First-principles data

the reaction CoCp(CO)2* → CoCp(CO)* + CO* on Co/Si-terminated CoSi(100) was studied in rev-vdW-DF2 (remark: this method missed its lab check), where its transition-state energy relative to the adsorbed reactant equals 0.24 eV and its ETS relative to the gas-phase reactant equals -1.98 eV.

ring cleavage of surface-bound cyclo[CCCCCH(O)CH] to give the open-chain species CCHCH(O)CCC* on Mo(110) was studied in r²SCAN+rVV10//rev-vdW-DF2 (remark: the same calculation in rev-vdW-DF2 missed its lab check), where its transition-state energy relative to the adsorbed reactant equals 0.44 eV.

Within rev-vdW-DF2, the O-transfer step from adsorbed HCOO to the Rh(111) surface, HCOO* → HCO* + O* (remark: this method missed its lab check) is found to have a transition-state energy relative to the adsorbed reactant of 1.15 eV.

dissociation of adsorbed Ru(cyclo[CCHCHCHCHCH]) into Ru* and cyclo[CCHCHCHCHCH]* on Ru(10-11) was studied in RPBE//rev-vdW-DF2, where its transition-state energy relative to the adsorbed reactant equals 0.57 eV.

scission of surface-bound Ir(CH2CHCH)(CO)3 into surface-bound Ir(CO)3 and CH2CHCH on Ir(111) was studied in rev-vdW-DF2 (remark: this method missed its lab check; the top lies below the separated reactants or products), where its transition-state energy relative to the adsorbed reactant equals -0.01 eV.

H atom transfer from adsorbed SiHI3 to the Si-terminated (112) surface of tetragonal MoSi2, leaving SiI3* was studied in r²SCAN+rVV10//rev-vdW-DF2 (remark: the same calculation in rev-vdW-DF2 missed its lab check; a pose with a barely broken bond is lower; further bonds break past the saddle), where its transition-state energy relative to the adsorbed reactant equals 0.32 eV.

the reaction CHNH* → CNH* + H* on Cu(111) was studied in RPBE//rev-vdW-DF2, where its transition-state energy relative to the adsorbed reactant equals 0.82 eV.

Within r²SCAN+rVV10//rev-vdW-DF2, the reaction Mo(N(CH3)2)3(NH3)* → Mo(N(CH3)2)2(NH3)* + N(CH3)2* on Mo/N-terminated β-Mo2N(001) (remark: the same calculation in rev-vdW-DF2 missed its lab check) is found to have a transition-state energy relative to the adsorbed reactant of 0.16 eV.